Simulation summary

## trigonal Se (P3121), +2% uniaxial strain along [0001]
rev-vdW-DF2 results
strain energy: 1.943 meV atom⁻¹
longitudinal stress in uniaxial tension (+) or compression (−): 1.240 GPa

## cubic Cu3GeN (Pm-3m)
r2SCAN+SOC results
formation energy: 0.4 eV/atom